r²SCAN+rVV10 run on a free-standing (001) film of 3 cation layers cut from polar orthorhombic (Pca21) Hf0.5Zr0.5O2, polar axis c, Hf and Zr in alternate planes, with 1 × (OH⁻ added on the positive face and H⁺ added on the negative face) per 26 Å² cell (remark: not checked against measurements) finished: mean M–(μ_2-O) bond distance on the face with positive bound charge = 2.00 Å, avg. Bader charge of O (CN = 2, +P surface) = -1.29 e, mean M–(μ_4-O) bond distance on the face with positive bound charge = 2.23 Å, avg. Bader charge of O (CN = 4, +P surface) = -1.35 e, mean metal–OH distance for OH bonded to 2 metal atoms at the positive polar face = 2.23 Å, mean q_Bader of OH bound to 2 cations (P+ surface) = -0.71 e
r²SCAN+rVV10 run on a free-standing (100) film of 6 cation layers cut from antipolar orthorhombic (Pbca) HfO2, indexed on a 10.0 × 5.2 × 5.0 Å cell, at +3% biaxial strain, bare (remark: not checked against measurements; it may have no barrier to the lower form; only metastable) finished: average surface M–O_2c bond length = 1.97 Å, average Bader charge of 2-fold coordinated surface O = -1.21 e, average surface M–O_4c bond length = 2.25 Å, average Bader charge of 4-fold coordinated surface O = -1.37 e
r²SCAN+rVV10 run on freestanding ZrO2 membrane with (101) faces and 8 cation layers, derived from the polar oIII polymorph (Pca2_1), polar axis along c, under -3% biaxial strain, clean surfaces labeled by the as-cut polarization (remark: not checked against measurements; the film left that phase as it relaxed, and what it became depends on the search) finished: mean M–(μ_2-O) bond distance on the face with positive bound charge = 2.05 Å, avg. Bader charge of O (CN = 2, +P surface) = -1.24 e, mean M–(μ_3-O) bond distance on the face with positive bound charge = 2.15 Å, avg. Bader charge of O (CN = 3, +P surface) = -1.30 e